Simulation summary

Task: estimate the r²SCAN result for orthorhombic La3Ni4P4 (Immm).
Answer: R at λ = 450 nm 40 %, R at λ = 550 nm 43 %, R at λ = 633 nm 43 % and R at λ = 650 nm 45 %

Q: What does r²SCAN give for orthorhombic Ir2In2B (Immm)?
A: The R at λ = 450 nm is 32 %, the R at λ = 550 nm is 41 %, the R at λ = 633 nm is 50 % and the R at λ = 650 nm is 51 %.

Q: What does r²SCAN give for hexagonal Zr6AuTe2 (P-62m)?
A: The R at λ = 450 nm is 48 %, the R at λ = 550 nm is 55 %, the R at λ = 633 nm is 56 % and the R at λ = 650 nm is 56 %.

Q: What does r²SCAN give for HoAu (Cmcm)?
A: The R at λ = 450 nm is 57 %, the R at λ = 550 nm is 60 %, the R at λ = 633 nm is 66 % and the R at λ = 650 nm is 66 %.

Task: estimate the r²SCAN result for cubic BaNi4Sb12 (Im-3).
Answer: R at λ = 450 nm 56 %, R at λ = 550 nm 58 %, R at λ = 633 nm 56 % and R at λ = 650 nm 57 %

Task: estimate the r²SCAN result for naumannite (silver selenide).
Answer: R at λ = 450 nm 43 %, R at λ = 550 nm 41 %, R at λ = 633 nm 38 % and R at λ = 650 nm 37 %

Q: What does r²SCAN give for hexagonal AgNiSe2 (P6_3/mmc)?
A: The R at λ = 450 nm is 41 %, the R at λ = 550 nm is 41 %, the R at λ = 633 nm is 38 % and the R at λ = 650 nm is 35 %.

Q: What does r²SCAN give for Y2Mg3Ag2 (C2/m)?
A: The R at λ = 450 nm is 60 %, the R at λ = 550 nm is 61 %, the R at λ = 633 nm is 65 % and the R at λ = 650 nm is 66 %.

Task: estimate the r²SCAN result for monoclinic Sr3Mg7Zn4 (C2/m).
Answer: R at λ = 450 nm 65 %, R at λ = 550 nm 71 %, R at λ = 633 nm 75 % and R at λ = 650 nm 76 %

Q: What does r2SCAN+rVV10 give for monoclinic LaSbAs2 (Cm)?
A: The R at λ = 450 nm is 50 %, the R at λ = 550 nm is 51 %, the R at λ = 633 nm is 49 % and the R at λ = 650 nm is 49 %.

Task: estimate the r²SCAN result for hexagonal SrIr2Al9 (P6/mmm).
Answer: R at λ = 450 nm 60 %, R at λ = 550 nm 59 %, R at λ = 633 nm 53 % and R at λ = 650 nm 52 %

Q: What does r²SCAN give for TiTa3Cr8 (R3m)?
A: The R at λ = 450 nm is 65 %, the R at λ = 550 nm is 66 %, the R at λ = 633 nm is 66 % and the R at λ = 650 nm is 66 %.

Q: What does r²SCAN give for Nb14WSb (Cmmm)?
A: The R at λ = 450 nm is 54 %, the R at λ = 550 nm is 57 %, the R at λ = 633 nm is 61 % and the R at λ = 650 nm is 62 %.

Q: What does r²SCAN give for Ba2Pd6CuSi (C2/m)?
A: The R at λ = 450 nm is 54 %, the R at λ = 550 nm is 50 %, the R at λ = 633 nm is 52 % and the R at λ = 650 nm is 52 %.

Q: What does r2SCAN+rVV10 give for monoclinic BaZnInBi2 (C2/m)?
A: The R at λ = 450 nm is 57 %, the R at λ = 550 nm is 51 %, the R at λ = 633 nm is 52 % and the R at λ = 650 nm is 52 %.

Q: What does r²SCAN give for Zr4InSn (P4/mcc)?
A: The R at λ = 450 nm is 44 %, the R at λ = 550 nm is 52 %, the R at λ = 633 nm is 51 % and the R at λ = 650 nm is 51 %.